Calculated properties

Calculations on an O atom (bonded to 1 In and 2 Ga; 2.64 Å from the defect) at an O vacancy holding two H (charge +2; as one H on metal and a hydroxyl; the missing O was bonded to 2 In, 1 Ga and 1 Zn; nearest metals Ga at 1.9 Å, In at 2.2 Å, In at 2.6 Å, Zn at 2.6 Å and Zn at 3.5 Å) in amorphous InGaZnO4 of low density (4.75 g/cm³) with HSE06 on r²SCAN geometries (remark: such values missed their lab check; a learned potential made the glass) yield a quadrupole coupling C_Q of ¹⁷O of -4.80 MHz.